Q: What does DFT (r2SCAN) give for an In atom (bonded to 5 O; 3.88 Å from the defect) at an O vacancy holding two H (charge 0; as two H on metals; the missing O was bonded to 2 Ga and 1 Zn; nearest metals Ga at 1.9 Å, Zn at 2.1 Å, Ga at 2.2 Å, In at 3.4 Å and Ga at 3.7 Å) in a-InGaZnO4 (low density, 5.24 g/cc) (remark: such values missed their lab check, which had only other elements; a learned potential made the glass)?
A: The indium-115 quadrupolar coupling C_Q is 287 MHz and the EFG asymmetry parameter η is 0.66.